NbCoTe₂, 2D slab, in-plane εxx = εyy = -2% | DFT (PBEsol) | lowest zone-centre optic mode frequency (negative when imaginary) 50.81 1/cm